α-cristobalite SiO2(101) with 4.9 single silanols per nm², band of the C-H stretch of CH2 bonded to two C (the higher in wavenumber of 2 such; one mode per cell) at the reacting site after the step Ru(chd)(CO)3 → Ru(chd)(CO)2* + CO (chd = 1,3-cyclohexadiene), 1.6 nm² cell | rev-vdW-DF2 (remark: not checked against measurements; the product may have lower forms) | out-of-plane IR intensity per cell 0.9 km/mol